DFT results

We ran MN12-SX on CdS (P63mc) and found that its calculated largest Eg near the Fermi energy is 1.990 eV and its calculated ε(lowest unoccupied) − ε(highest occupied) is 1.990 eV. In experiments on CdS (phase not stated), the band gap is 2.47 eV (hexagonal, 6mm symmetry).

When a free-standing 2D crystal of InAgP2Se6 (P-31c) (4-layer stack) is calculated with HSE06+D3, the average nearest-neighbour interatomic distance is 2.310 Å, the thickness t measured between outermost atomic centres is 23.80 Å and the mean interlayer d-spacing is 6.755 Å.

We ran DFT (r2SCAN) on As on the Ge site (site 8 of 9) in ordered Ge0.5625Si0.4375 (Cm) (1/18 substitution) and found that its substitution energy E_sub is 0.6 eV.

We ran r²SCAN+SOC on InZr3 (P63/mmc) and found that its DOS within ~0.4 eV of EF is 0.886 states/eV per atom.

When the ZnNi4O5(100) surface (C2/m) (t_film = 4.3 Å) is calculated with PBEsol+DMFT (remark: not the ground state), the maximum PM-phase persistent d-shell moment is 1.823 μ_B and the instantaneous d-shell moment (maximum over sites) is 1.883 μ_B.

When a neutral Au vacancy in BaMgAu2Ga (I-4m2) (25-atom cell, from the pure elements) is calculated with mBEEF (remark: doubtful: it includes the strain energy of another functional's geometry), the energy of formation is 1.7 eV.

We ran DFT (r2SCAN) on the SrHOCl(11-20) surface (P63mc) (t_film = 6.2 Å) and found that its γ_surf is 0.5 J m-2.

We ran SCAN+rVV10 on the (110) surface of MgHf2Zr (P4mm) (10.9 Å film) and found that its calculated electronic band gap is 0.0 eV.

We ran DFT (LDA) on a neutral Te vacancy (site 2 of 2) in Bi3Te2Se (P-3m1) (36 atoms/cell) and found that its calculated ε(lowest unoccupied) − ε(highest occupied) is 0.046 eV.

When the Ga3B2NP4(11-20) surface (R3m) (t_film = 5.2 Å) is calculated with DFT (r2SCAN) (remark: doubtful: the gap is so narrow that the bands may be crossed or inverted), the calculated minimum vertical band gap is 0.153 eV.

When the (100) surface of Pd8AuIn2 (C2/m) (13.4 Å film) is calculated with DFT-PBEsol, the γ_surf is 1.6 J m-2.

We ran DFT-PBEsol on the In3Ir2(0001) surface (P-3m1) (t_film = 11.0 Å) and found that its WF is 4.5 eV.

We ran rev-vdW-DF2 on the (100) surface of SrAu3Si2 (C2/m) (7.3 Å film) (remark: doubtful: it includes the strain energy of another functional's geometry) and found that its γ_surf is 0.9 J m-2.

We ran DFT-PBEsol on Cd on the Ga site (4-fold site) in ordered Mg0.5Zn0.5Ga2O4 (R3m) (1/16 substitution) (remark: doubtful: the moment doesn't fit the electron count, so bands are partly filled on this k-mesh) and found that its total magnetization of the cell is 0.887 μ_B and its maximum local spin moment is 0.047 μ_B.

When the In4Ag2PdBa(10-10) surface (R-3m) (t_film = 6.7 Å) is calculated with optPBE-vdW, the WF is 3.8 eV.

When Cu substituting for Mn in V6MnIn (Pm-3) (1 in 4) is calculated with SOGGA11 (remark: doubtful: it includes the strain energy of another functional's geometry), the substitution energy E_sub is 0.5 eV.

When the GaRu2V2(010) surface (Cmcm) (t_film = 10.6 Å) is calculated with hybrid DFT (HSE06) (remark: doubtful: it includes the strain energy of another functional's geometry), the γ_surf is 3.6 J m-2.

We ran DFT-PBEsol on Mg5Rh4Pt (P4/mmm) and found that its volume is 15 A^3/atom.

We ran DFT (r2SCAN) on Rh2Ir3 (I4/mmm) and found that its DOS within ~0.4 eV of EF is 1.069 states/eV per atom.

We ran DFT (r2SCAN) on a neutral N-on-P antisite in InB4N4P (R3m) (40 atoms/cell) and found that its mean outward NN displacement Δr around the defect is -0.202 Å and its maximum host-atom displacement Δr_max is 0.216 Å.

When the CdPbOCl2(010) surface (P21/c) (t_film = 6.0 Å) is calculated with BEEF-vdW, the calculated electronic band gap is 3.6 eV.

When Ru on the Sn site in SnHgCu2Te4 (I-42m) (1/4 substitution) is calculated with hybrid DFT (HSE06), the calculated largest Eg near the Fermi energy is 0.465 eV, the calculated ε(lowest unoccupied) − ε(highest occupied) is 0.465 eV, the total magnetization of the cell is 0.000 μ_B and the maximum local spin moment is 0.007 μ_B.

When the NiVLaP2(100) surface (I-4m2) (t_film = 7.6 Å) is calculated with hybrid DFT (HSE06), the ionization potential is 4.0 eV.

When Fe on the vanadium site (10-fold site) in V3SrO7 (Pmmn) (with 16.7% iron) is calculated with rMGGAC (remark: doubtful), the total magnetization of the cell is 3 μ_B and the maximum local spin moment is 3.989 μ_B.

We ran DFT (r2SCAN) on PtPdAs4 (P21/c) and found that its minimum interatomic distance is 2.416 Å.

When the V3B2(101) surface (P4/mbm) (t_film = 7.9 Å) is calculated with hybrid DFT (HSE06), the DOS within ~0.2 eV of EF is 0.325 states/eV per atom.

We ran hybrid DFT (HSE06) on the CdPb4STe4(11-20) surface (R-3m) (t_film = 8.8 Å) and found that its calculated electronic band gap is 1.6 eV.

We ran MACE-MPA-0 (machine-learned potential) on ordered Mg0.5Zn0.5Se (Cm) and found that its E_f is -1.0 eV per atom.

We ran r²SCAN+D3(BJ) on ordered AuAsSe0.25S0.75 (P1) and found that its volume is 22 A^3/atom.

We ran mBEEF on the PtSeTe(010) surface (C2/m) (t_film = 9.9 Å) and found that its DOS within ~0.2 eV of EF is 0.449 states/eV per atom.

When a neutral Cr vacancy (site 2 of 3) in AlCr7VTa3 (P3m1) (36-atom host supercell, chemical potentials taken from the elemental phases) is calculated with DFT (LDA) (remark: doubtful: it includes the strain energy of another functional's geometry), the energy of formation is 3.2 eV.

When a neutral H interstitial in Hf3PdNiAuAl3 (P3) (27-atom cell, from the pure elements) is calculated with r²SCAN+SOC (remark: doubtful: it includes the strain energy of another functional's geometry), the energy of formation is 0.1 eV.